| compound | case | method | remark | Bader effective charge of ruthenium in the ground state [e] | Q$_{Bader}$ of Ru (final state, incl. core-hole charge) [e] |
|---|---|---|---|---|---|
| bare Ru(0001) | surface Ru atom (bonded to 9 Ru, and to O of the adsorbate; level with the adsorbate-free surface's top heavy atom; one of 2 alike) beside reacted Cr(CO)6 (split into C4CrO4 (on Ru) and 2 × CO (on Ru)), coverage 0.99 per nm² | r²SCAN on r²SCAN+rVV10 geometries | other products may be lower | 0.14 | -0.15 |